With r2SCAN meta-GGA, we obtain for ScCu3O6 (Cmmm) (-0.5% uniaxial strain along [010]) an electronic DOS in a window of about ±0.2 eV centered on the Fermi energy of 0.654 states/eV per atom, an energy difference ΔE with respect to the unstrained lattice of 0.243 meV per atom and a stress along the uniaxial loading direction (positive for tension) of -1.302 GPa.
With DFT (PBEsol), we obtain for Li2ZnGeTe4 (I-42m) a calculated band gap E_g of 0.40 eV.
With DFT (PBEsol), we obtain for Cd3Sn2Se2Te3 (C2/m) a wavenumber of the lowest-lying optical phonon at the Brillouin zone centre (negative if imaginary) of 17.35 cm⁻¹.
With mBJ, we obtain for 15R-carborundum (-1.6% uniaxial strain along [1-100]) an effective mass of electrons of 0.39 mₑ. As measured, unstrained SiC (15R, R3m) has an electron mass of 1 m_e.
With r2SCAN meta-GGA, we obtain for Gd2S3-type yttrium(III) oxide (Pnma) an effective mass of electrons of 0.68 mₑ.
Calculations on Ba4Zn6AlTlSn8 (I-42m) with SOGGA yield a calculated band gap E_g of 0.00 eV.
With HSE06 hybrid DFT, we obtain for HfMoCo2Si4 (Pmmm) an average volume per atom of 13.1 Å3/atom.
Calculations on Mn4Fe (I4/m) with r2SCAN-L yield an electronic DOS in a window of about ±0.2 eV centered on the Fermi energy of 1.257 states/eV per atom, an electron spin polarization in an energy window around E_F of 54.48 % and a largest atomic spin magnetic moment of 2.068 μ_B.
Calculations on Ti3Ru2Cu (I4/mmm) (I4/mmm order with 56% unlike pairs) with DFT (PBEsol) yield an electronic DOS in a window of about ±0.4 eV centered on the Fermi energy of 0.700 states/eV per atom and a ΔE relative to the P4/mmm configuration of 15.48 meV per atom.
With r2SCAN meta-GGA, we obtain for LuCo2In (Pmma) a total magnetic moment per atom of 0.79 μB/atom.
With PBEsol+SOC, we obtain for pyrite-type silicon diphosphide (Pa-3) an electronic DOS in a window of about ±0.4 eV centered on the Fermi energy of 0.131 states/eV per atom.
With rigid-ion Morse (force field), we obtain for Ca2ZnO3 (P-3m1) an average volume per atom of 12.1 Å3/atom.
Calculations on BeSc2SiN4 (I-42m) with DFT (PBEsol) yield a hole effective mass (harmonic mean over directions) of 1.742 mₑ, a Voigt–Reuss–Hill shear modulus of 45.52 GPa, a VRH Young's modulus of 125.0 GPa, an elastic stiffness constant C11 of 200.2 GPa and an elastic stiffness constant C12 of 145.0 GPa.
With rVV10, we obtain for α-krypton(II) fluoride (remark: doubtful) a hole effective mass (harmonic mean over directions) of 3.084 mₑ.
With r2SCAN+rVV10, we obtain for V2Se3Te (P-6m2) a ρ_calc of 5.870 g/cm3, an average nearest-neighbor distance of 2.552 Å, a lattice parameter a of 3.403 Å, a cell parameter along the c axis of 26.31 Å and an average distance from the V site to its 6 nearest neighbors of 2.552 Å.
With WC, we obtain for Ni2Cu2InBi (P-6m2) (remark: doubtful: it includes the strain energy of another functional's geometry) an E_f of 0.15 eV atom⁻¹.
With rSCAN, we obtain for Ag3CuBr8 (R-3m) a calculated band gap E_g of 0.00 eV.
Calculations on LiCu2F6 (P321) with LAK (remark: doubtful: it includes the strain energy of another functional's geometry) yield an E_f of -2.24 eV atom⁻¹.
With EAM (force field), we obtain for Ni3Co7 (C2/m) an average volume per atom of 11.1 Å3/atom.
With HSE06 hybrid DFT, we obtain for HfZrMo2Si2 (Pmn21) an E_f of -0.79 eV atom⁻¹.
Calculations on TiRu4Al3 (P4/mmm) with DFT (PBEsol) (remark: doubtful: it relaxed to a cell whose proportions differ from the given one's by over 8%) yield an electronic DOS in a window of about ±0.4 eV centered on the Fermi energy of 0.720 states/eV per atom and a ΔE relative to the I4/mmm configuration of 3.967 meV per atom.
With r2SCAN+D3(BJ), we obtain for C3H9ClSi (P21/m) (+5.4% shear strain between [001] and [010]) an energy difference ΔE with respect to the unstrained lattice of 0.283 meV per atom and a shear stress of 0.167 GPa.
Calculations on MgZn3S2Se2 (Fmm2) with PET-OMAD-S (machine-learned potential) yield an E_f of -0.88 eV atom⁻¹.
Calculations on Sn2Se3Te (R3m) with HSE06 hybrid DFT yield an electronic DOS in a window of about ±0.2 eV centered on the Fermi energy of 0.488 states/eV per atom.